Computed values

## amorphous SiO₂ with 4.1 OH groups/nm², C atom (in C4H12N, which has no bond to the surface; bonded to 2 H, N and C; one of 2 alike) of reacted HNEt2 (turned into C4H12N (with H from the slab, with no bond to the surface)), coverage 0.69 per nm²
r²SCAN on r²SCAN+rVV10 geometries results
remark: one small patch, and a learned potential made the glass; the surface is metastable, as it has a lower form; other products may be lower
ground-state partial charge on C from Bader analysis: 0.32 e
C Bader charge (core-hole state, incl. hole charge): -0.78 e
Bader electrons gained by the adsorbate upon core-hole creation (overestimates the charge transfer): 0.07
highest minus lowest initial-state C 1s core-level shift (CLS) among like atoms: 0.20 eV

## gaseous pyridine, C atom (bonded to H and 2 C; the lower in binding energy of 2 such; one of 2 alike), isolated molecule
r²SCAN on r²SCAN+rVV10 geometries results
ground-state partial charge on C from Bader analysis: -0.08 e
C Bader charge (core-hole state, incl. hole charge): -1.24 e